Computed values

orthorhombic TiK2O3 (Cmc2_1) | DFT-r2SCAN | density: 2.53 g cm⁻³ | cohesive energy of the solid: 5.11 eV per atom; vs experiment: TiK2O3 (orthorhombic, Cmcm): density 3.1 g/cm³ (298 K)
scheelite-type BiLiF4 | DFT-r2SCAN | density: 6.23 g cm⁻³ | formation energy with respect to competing phases: -1 meV per atom | cohesive energy of the solid: 4.03 eV per atom
tetragonal ZrO2 (P4_2/nmc) | DFT-r2SCAN | density: 6.04 g cm⁻³ | formation energy with respect to competing phases: 27 meV per atom | cohesive energy of the solid: 7.51 eV per atom; vs experiment: density 6.1 g/cm³ (tetragonal); ZrO2 (monoclinic, P21/c): cohesive energy 7.63 eV per atom (atomization enthalpy at 298 K, thermochemical cycle)
monoclinic PdLi2Cl5 (C2/m) | r²SCAN+rVV10 | density: 3.05 g cm⁻³ | cohesive energy of the solid: 3.16 eV per atom | electronic DOS g(EF): 0.07 per eV per atom
orthorhombic RhVSi (Pnma) | DFT-r2SCAN | density: 7.32 g cm⁻³ | formation energy with respect to competing phases: -34 meV per atom | cohesive energy of the solid: 5.69 eV per atom | electronic DOS g(EF): 0.72 per eV per atom
tetragonal TaMgN2 (I4_1/amd) | DFT-r2SCAN | density: 9.53 g cm⁻³ | formation energy with respect to competing phases: 72 meV per atom | cohesive energy of the solid: 6.10 eV per atom | electronic DOS g(EF): 0.20 per eV per atom
rhombohedral Cr2Se3 | DFT-r2SCAN | density: 5.53 g cm⁻³ | cohesive energy of the solid: 3.75 eV per atom | electronic DOS g(EF): 0.031 per eV per atom; vs experiment: Cr2Se3 (M (monoclinic, I2/m), C2/m): density 5.8 g/cm³; Cr2Se3 (phase not stated): cohesive energy 3.47 eV per atom (heats of formation)
Na2MgPdH6 (Fm-3m) | DFT-PBEsol | density: 2.91 g cm⁻³ | electronic DOS g(EF): 0.15 per eV per atom